Calculated properties

We ran r²SCAN on K2ZrRuO6 in Amm2, No. 38 and found that its density of states within about 0.2 eV of the Fermi level is 0.284 states/eV per atom. We ran PBEsol on Cs2TeCl4I2 in I4/m, No. 87 and found that its elastic Debye temperature is 111.6 K. When Ba2YS3 in P-3m1 is calculated with PBEsol (remark: without LO-TO splitting), the top optical phonon is 254 cm-1. When MgCdZnTeSe2 in Pm is calculated with PET-OMat-S (machine-learned potential), the shear modulus (Hill average) is 16.96 GPa, the Young's modulus (Hill average) is 44.98 GPa, the highest zone-centre vibration of the computed cell is 291.5 cm⁻¹, the energy of mixing from MgCdZnTe3 and MgCdZnSe3 in the R3m structure is 9.343 meV/atom, the Poisson's ratio (Hill average) is 0.326 and the longitudinal speed of sound in a polycrystal is 3.750 km/s.